Within DFT-LDA, a (110)-oriented BaPt2Sb2 surface (space group C2/m) (19.1 Å slab) (remark: doubtful: it includes the strain energy of another functional's geometry) is found to have a surface energy γ of 0.93 J m⁻². The (010) face of Sb2Se3 (antimony triselenide) (space group P21/m) (4.0 Å slab) was studied in PET-OMat-S (machine-learned potential), where its surface energy γ equals 0.10 J m⁻². Within SOGGA, a (001)-oriented Zr2CoGe surface (space group P21/m) (13.7 Å slab) (remark: doubtful: it includes the strain energy of another functional's geometry) is found to have a surface energy γ of 1.98 J m⁻². The (001) surface of CuIn4 (space group P4/nbm) (17.3 Å film) was studied in DFT (PBEsol), where its surface energy γ equals 0.52 J m⁻². Within hybrid DFT (HSE06), a (110)-oriented Au8Ag surface (space group I4/mmm) (12.2 Å slab) (remark: doubtful: it includes the strain energy of another functional's geometry) is found to have a surface energy γ of 0.95 J m⁻². a (010)-oriented InGaAlP3 surface (space group Cc) (11.9 Å slab) was studied in r2SCAN+D3(BJ), where its surface energy γ equals 1.07 J m⁻². Within PET-OMat-S (machine-learned potential), a (100)-oriented Ti2WGe2 surface (space group P4/mbm) (13.2 Å slab) is found to have a surface energy γ of 2.13 J m⁻². Within DFT (PBEsol), a (10-10)-oriented Ti3Co2Cu surface (space group P-3m1) (7.2 Å slab) is found to have a surface energy γ of 2.31 J m⁻².